First-principles data

r2SCAN predicts that Al7GaN8 (#8) has an average Bader volume per Ga atom of 8.9 Å^3, an average Bader volume per Al atom of 3.8 Å^3 and an average Bader volume per N atom of 16.6 Å^3.
r2SCAN predicts that As2Li8Se (#71) has an average Bader volume per Li atom of 3.8 Å^3, an average Bader volume per As atom of 47.7 Å^3 and an average Bader volume per Se atom of 44.4 Å^3.
r2SCAN predicts that Tb3NiSi2 (Pnma) has an average Bader volume per Tb atom of 19.1 Å^3, an average Bader volume per Ni atom of 18.0 Å^3 and an average Bader volume per Si atom of 28.3 Å^3.
r2SCAN predicts that CeH6RbRu (#216) has an average Bader volume per Rb atom of 21.0 Å^3, an average Bader volume per Ce atom of 22.1 Å^3, an average Bader volume per Ru atom of 16.4 Å^3 and an average Bader volume per H atom of 8.7 Å^3.
r2SCAN gives Cr3Ru (#123) an average Bader volume per Cr atom of 11.5 Å^3 and an average Bader volume per Ru atom of 17.2 Å^3.
r2SCAN+rVV10 gives C14H16N2O5S (#2) an average Bader volume per C atom of 9.2 Å^3, an average Bader volume per H atom of 6.0 Å^3, an average Bader volume per O atom of 15.2 Å^3, an average Bader volume per N atom of 14.5 Å^3 and an average Bader volume per S atom of 23.5 Å^3.
r2SCAN predicts that AlCu5Ge (#123) has an average Bader volume per Cu atom of 13.8 Å^3, an average Bader volume per Al atom of 8.0 Å^3 and an average Bader volume per Ge atom of 15.7 Å^3.
r2SCAN gives CuLa3Zn2 (#65) an average Bader volume per La atom of 25.1 Å^3, an average Bader volume per Cu atom of 25.7 Å^3 and an average Bader volume per Zn atom of 26.4 Å^3.
r2SCAN gives AuZn8Zr3 (#160) an average Bader volume per Zr atom of 16.1 Å^3, an average Bader volume per Au atom of 23.2 Å^3 and an average Bader volume per Zn atom of 15.2 Å^3.
r2SCAN+U predicts that Cr4K8Li3O16 (#1) has an average Bader volume per K atom of 19.8 Å^3, an average Bader volume per Li atom of 3.1 Å^3, an average Bader volume per Cr atom of 7.6 Å^3 and an average Bader volume per O atom of 18.3 Å^3.
r2SCAN+rVV10 gives CeP2O6F2 (P-3m1) an average Bader volume per Ce atom of 16.1 Å^3, an average Bader volume per P atom of 2.8 Å^3, an average Bader volume per O atom of 16.8 Å^3 and an average Bader volume per F atom of 14.5 Å^3.
r2SCAN gives PdRh (#156) an average Bader volume per Rh atom of 14.0 Å^3 and an average Bader volume per Pd atom of 14.6 Å^3.
r2SCAN+rVV10 gives Ag2Br3CdI (#1) an average Bader volume per Ag atom of 24.7 Å^3, an average Bader volume per Cd atom of 21.5 Å^3, an average Bader volume per I atom of 43.3 Å^3 and an average Bader volume per Br atom of 35.8 Å^3.
r2SCAN+U gives Cr3O8P2 (#2) an average Bader volume per Cr atom of 12.1 Å^3, an average Bader volume per P atom of 2.7 Å^3 and an average Bader volume per O atom of 14.1 Å^3.
r2SCAN gives AuCa2In8 (#123) an average Bader volume per Ca atom of 14.5 Å^3, an average Bader volume per Au atom of 26.1 Å^3 and an average Bader volume per In atom of 27.7 Å^3.
r2SCAN gives In5Sn4Bi2 (C2/m) an average Bader volume per In atom of 26.4 Å^3, an average Bader volume per Sn atom of 28.2 Å^3 and an average Bader volume per Bi atom of 33.9 Å^3.
r2SCAN gives Ag4In3Sn2 (C2/m) an average Bader volume per Ag atom of 21.4 Å^3, an average Bader volume per In atom of 23.6 Å^3 and an average Bader volume per Sn atom of 25.8 Å^3.
r2SCAN predicts that KNO3Si2 (#182) has an average Bader volume per K atom of 19.0 Å^3, an average Bader volume per Si atom of 2.8 Å^3, an average Bader volume per O atom of 16.6 Å^3 and an average Bader volume per N atom of 20.4 Å^3.
r2SCAN+rVV10 gives BiLa6S4 (#63) an average Bader volume per La atom of 25.5 Å^3, an average Bader volume per Bi atom of 45.5 Å^3 and an average Bader volume per S atom of 27.9 Å^3.
r2SCAN gives CuNi14Sn (#38) an average Bader volume per Ni atom of 11.0 Å^3, an average Bader volume per Cu atom of 10.9 Å^3 and an average Bader volume per Sn atom of 14.0 Å^3.
r2SCAN+U gives Li2CuCdCl6 (C2/c) an average Bader volume per Li atom of 3.7 Å^3, an average Bader volume per Cu atom of 11.4 Å^3, an average Bader volume per Cd atom of 16.0 Å^3 and an average Bader volume per Cl atom of 31.1 Å^3.
r2SCAN+rVV10 gives K4TlBr5 (I4/m) an average Bader volume per K atom of 21.9 Å^3, an average Bader volume per Tl atom of 33.3 Å^3 and an average Bader volume per Br atom of 46.2 Å^3.
r2SCAN predicts that N3Ti4Zn (#194) has an average Bader volume per Zn atom of 20.4 Å^3, an average Bader volume per Ti atom of 8.9 Å^3 and an average Bader volume per N atom of 11.2 Å^3.
r2SCAN+rVV10 predicts that AuKSe2 (#127) has an average Bader volume per K atom of 20.5 Å^3, an average Bader volume per Au atom of 24.6 Å^3 and an average Bader volume per Se atom of 31.2 Å^3.
r2SCAN predicts that AlCuNiPt (#216) has an average Bader volume per Ni atom of 12.9 Å^3, an average Bader volume per Pt atom of 22.0 Å^3, an average Bader volume per Cu atom of 10.5 Å^3 and an average Bader volume per Al atom of 5.2 Å^3.
r2SCAN gives Ga2Sr3Zn2 (#12) an average Bader volume per Sr atom of 22.9 Å^3, an average Bader volume per Zn atom of 36.4 Å^3 and an average Bader volume per Ga atom of 30.7 Å^3.
r2SCAN+rVV10 gives AsBi3Se2 (#15) an average Bader volume per Bi atom of 26.9 Å^3, an average Bader volume per As atom of 26.6 Å^3 and an average Bader volume per Se atom of 28.3 Å^3.
r2SCAN gives orthorhombic perovskite GeO3Zn an average Bader volume per Zn atom of 8.6 Å^3, an average Bader volume per Ge atom of 6.0 Å^3 and an average Bader volume per O atom of 10.6 Å^3.
r2SCAN gives Zr8Co2RhCu (C222) an average Bader volume per Zr atom of 18.4 Å^3, an average Bader volume per Co atom of 19.3 Å^3, an average Bader volume per Rh atom of 22.9 Å^3 and an average Bader volume per Cu atom of 19.2 Å^3.
r2SCAN+U+rVV10 gives Cs2NaMoBr6 (Fm-3m) an average Bader volume per Cs atom of 38.5 Å^3, an average Bader volume per Na atom of 9.0 Å^3, an average Bader volume per Mo atom of 15.1 Å^3 and an average Bader volume per Br atom of 37.6 Å^3.
r2SCAN predicts that FeMo4V5 (#123) has an average Bader volume per V atom of 10.8 Å^3, an average Bader volume per Mo atom of 17.7 Å^3 and an average Bader volume per Fe atom of 15.2 Å^3.
r2SCAN+rVV10 gives RhBrCl2 (C2/m) an average Bader volume per Rh atom of 13.5 Å^3, an average Bader volume per Br atom of 29.2 Å^3 and an average Bader volume per Cl atom of 24.9 Å^3.